Simulation summary

The S PKA in WS2 (2H polytype, 3-fold W-coordinated, 150-atom supercell at 0 K, r2SCAN+rVV10 lattice constants, recoil along [-0.18 -0.82 1 0.12], 50° from the nearest bond direction, impact parameter 0.8 Å to the W atom 3.9 Å ahead, single trajectory at a 11.9 eV recoil) was studied in PBEsol on r²SCAN geometries (remark: not checked against measurements), where its stored energy E_stored of the displacement damage after structural relaxation equals 5.75 eV.

Within r²SCAN, rhenium diffusing interstitially in NbC (Fm-3m) (remark: not checked against measurements) is found to have an Em (3D) of 0.81 eV and a highest saddle-point energy along the Re diffusion path relative to bulk Re of 9.93 eV.

The reaction O-H* + Hf(NEtMe)4 → O-Hf(NEtMe)3* + HNEtMe (first ligand exchange) on hydroxylated monoclinic HfO2(-111), with 2.3 terminal OH, 2.3 bridging OH and 2.3 H2O per nm² (1.31 nm² cell) was studied in HSE06-D3(BJ)//r²SCAN+rVV10 (remark: r2SCAN+rVV10 missed its lab check on barriers; other bonds change too; the path ends above the lowest product, and the step's own rise may be far lower), where its overall activation energy (maximum energy increase from any state to any later state, including desorption) equals 0.70 eV.

N diffusion along the coincidence interface of Mo(110) with N-terminated wurtzite AlN(000-1) (6:5 heterointerface supercell, azimuthal angle 19.5°, misfit strain of 1.4% and -0.6% accommodated in AlN) was studied in r²SCAN (remark: this method missed its lab check; an idealized interface), where its segregation energy relative to the most stable site in bulk Mo (negative = favourable) equals -1.62 eV.

Within r²SCAN with HSE06 band edges, a silver interstitial in B-Nb2O5 (C2/c) (remark: a lower state may be missing; a charge may not be stable) is found to have a ZPL of the conduction-band-to-defect transition (initial charge state +2) of 2.58 eV, a Franck–Condon shift for electron capture at charge +2 of 1.05 eV, a mean phonon energy ħω for electron capture at q = +2 of 53 meV, a classical electron capture barrier for charge state +2 of 0.55 eV and an emission bandwidth at 300 K for electron capture by a center of charge +2 of 0.63 eV.

W (Pm-3n) (A15-type structure, tensile axis [110], uniaxial stress state) was studied in r²SCAN, where its true stress at 1% tensile strain equals 3.23 GPa, its true stress at 2.5% tensile strain equals 7.77 GPa, its true stress at 5% tensile strain equals 14.5 GPa, its true stress at 7.5% tensile strain equals 20.6 GPa, its true stress at 10% tensile strain equals 26.0 GPa and its true stress at 12.5% tensile strain equals 30.4 GPa.

Within PBEsol on HSE06 geometries, an iron interstitial in Ge (at the measured lattice, charge +1, spin 3/2, about C3v symmetry, nucleus: Ge with 4 Ge at 2.44 to 2.45 Å, 4.75 Å from the atom with the most spin, mean of 3 alike) (remark: the isotropic part lacks core polarization) is found to have an a_iso(⁷³Ge) of -1.84 MHz and a uniaxial part (A∥ − A_iso)/2 of the Ge-73 hyperfine tensor of -0.20 MHz.

La on Hf's site next to N on O's site in HfZrO4 (Pc) (polar orthorhombic phase, Hf and Zr in alternate (001) planes, charge +2, on the O site with 2 Hf at 2.12 to 2.24 Å and 2 Zr at 2.15 to 2.26 Å, atom: Hf with 7 O at 1.96 to 2.80 Å and 1 N at 2.13 Å, 2.1 Å from the defect) was studied in r²SCAN ΔSCF (remark: such values missed their lab check, which had only other elements; the frozen core may make Hf's shifts 10 to 20% too large), where its Hf 4f core-level shift (CLS) referenced to the ideal bulk crystal equals 0.01 eV, its initial-state contribution to the Hf 4f core-level shift relative to the perfect crystal equals 0.07 eV and its final-state relaxation contribution to the Hf 4f BE shift from the perfect-lattice value equals -0.06 eV.

A surface Al atom (bonded to 4 O, and to F of the adsorbate; 1.1 Å below the adsorbate-free surface's top heavy atom) beside reacted WF6 (split into F5W (on Al and O) and F (on Al)) on clean amorphous Al2O3 surface (surface coverage 0.90 nm⁻²) was studied in HSE06 ΔSCF on r²SCAN+rVV10 geometries (remark: its lab check passed, but had no case like this; one small patch, and a learned potential made the glass; other products may be lower), where its Al 2p3/2 binding energy shift relative to the substrate peak equals 0.51 eV.

Within rev-vdW-DF2//r²SCAN+rVV10, the reaction Hf(acac)2* + F* + Hacac(g) → Hf(acac)3* + HF(g) at a top Hf atom (originally bonded to 6 F) on amorphous-phase HfOF2 (periodic surface cell, 1.39 nm² in area) (remark: not checked against measurements; a state may be metastable; crowded by its periodic images; one site of one small amorphous model) is found to have a ligand uptake energy (negative = exothermic) of 0.03 eV.

the reaction in water with H2O2 and Mo(O)2(OH)(NHMo(O)2(OH)) as reactants and Mo(O)2(OH)(NH2) and Mo(O)2(OH)(OOH) as products (solutes in molecular (undissociated) form, 1 M in pure water, implicit solvation only) was studied in ωB97M-V/C-PCM//B3LYP-D4 (remark: checked against only a few measurements), where its free energy of reaction ΔGr (T = 25 °C) equals -51.3 kJ/mol.

Within optB88-vdW//rev-vdW-DF2, adsorbed SiF3N(CH3)2 splitting into adsorbed N(CH3)2 and SiF3 on the C54-TiSi2(131) slab (Si/Ti-terminated, axes a < b < c) (remark: not checked against measurements) is found to have a reaction energy E_rxn, non-interacting separate adsorbates of -0.72 eV.